| crystal | symmetry | case | functional | remark | result |
|---|---|---|---|---|---|
| α-cristobalite SiO2(101) with a single-silanol density of 4.9 nm⁻² | - | band of the Hf-O stretch of OH bonded to Hf (the lower in wavenumber of 2 such; one mode per cell) at the reacting site after the step O-HfCl2(OH)* + H2O → O-HfCl(OH)2* + HCl (earlier: HfCl4 binds at O-H and loses Cl as HCl, then H2O replaces the grafted group's Cl with OH, releasing HCl), cell area 1.6 nm² | rev-vdW-DF2 | not checked against measurements; the product may have lower forms | infrared band strength per cell for out-of-plane polarisation 0.8 km/mol |
| bare Ru(0001) surface | - | C atom (bonded to 3 H and Si; one of 2 alike) of intact adsorbed SiMe2Cl2, surface coverage 0.99 nm⁻² | r2SCAN on r2SCAN+rVV10 geometries | at best metastable, as a reacted form is lower; the hole is probably overscreened in this small cell | Bader charge of C with the core hole (hole charge included) -1.47 e; Bader electrons gained by the adsorbate upon core-hole creation (overestimates the charge transfer) 0.42 |
| CoSi2 | No. 225 | CaF2-type, under pure shear stress on (110) along [1-10] | r²SCAN | - | E_strain at shear strain γ = 1.4% 0.4 meV/atom; E_strain at shear strain γ = 3.5% 2.4 meV/atom; E_strain at shear strain γ = 7% 9.8 meV/atom; E_strain at shear strain γ = 10.5% 22.3 meV/atom; E_strain at shear strain γ = 14% 39.7 meV/atom; E_strain at shear strain γ = 17.5% 61.8 meV/atom |
| (110) superlattice composed of the perovskites SrTiO3 and CaTiO3 | - | 2 and 2 cation planes in alternation, σ = 0 cell, space group P-1, pc a ≤ b, monodomain, clamped, 0 K | r2SCAN+rVV10 with PBEsol's Born charges and ε∞ | this method missed its lab check; a very soft mode makes the permittivity uncertain normal to the layers; functionals disagree over twofold along one direction; omits the quantum motion that keeps real SrTiO3 non-polar | average static dielectric constant 491; static permittivity ε_⊥ perpendicular to the layers 680; static dielectric tensor component ε_aa 530; static dielectric constant along b 730; c-axis static κ 215 |
| HfN | No. 225 | random substitution of hafnium by ruthenium, defect-to-lattice-site ratio 2.9:100, corresponding to 6% of the hafnium positions | GGA-PBEsol | many defects may have changed form on relaxing | rms displacement u_rms of atoms from their lattice sites 0.12 angstrom; maximum principal strain of any cell against the equal-volume ideal crystal, uncertainty up to 2 percentage points 0.2 % |
| adsorbed HBr on Ge(111):Cl with every surface Ge site bearing one Cl | - | associative (non-dissociative) adsorption at 0.80 nm⁻² | RPBE-D3//r2SCAN+rVV10 | not checked against measurements | binding energy to the surface (negative if bound) -0.16 eV |
| bare α-Al2O3(0001) treated so that O is replaced by 2 Cl (2.9 per nm²) | - | recoil ejection of AlCl from the surface, kick along the outward normal to the group fragment of 1 Al and 1 Cl as a whole, which has 2 Al-O and 2 Al-Cl bonds to the surface and whose Al lies 1.64 Å below the highest atom, 1.37 nm² cell at 0 K, one trajectory after a recoil of 9.496 eV | r2SCAN molecular dynamics | may be off, as the trajectory didn't conserve energy well | polar ejection angle θ of AlCl3 at the moment of escape 49 degrees; lateral kinetic energy of AlCl3 as it clears the surface 0.63 eV; internal (rotational + vibrational) kinetic energy of the ejected AlCl3 as it comes clear 2.34 eV; kinetic energy E_k of the slab as the AlCl3 comes free of the surface 0.84 eV; displacement of the most displaced slab atom as the departing AlCl3 clears the surface 0.35 angstrom |
| Ga–O bond cleavage in GaF2(H2O)-OGa(OH)2(H2O) (a cluster model of Ga2O3) by H3PO4 in aqueous solution | - | 3 additional explicit water molecules, 1 M etchant, alternative to the lowest pathway found, incoming group binds to the metal first | r2SCAN-D4/SMD//B3LYP-D4 | this method missed its lab check; the metal has fewer neighbors than in many solids, so may react far more easily than its film; the metal may hold too few waters; ωB97M-V's barriers on metals are below measured ones; forms with a further bridge, which can be much lower, were left out | Gibbs free energy barrier at 25 °C (largest rise from the reactants or any preceding minimum) 47.3 kJ mol⁻¹ |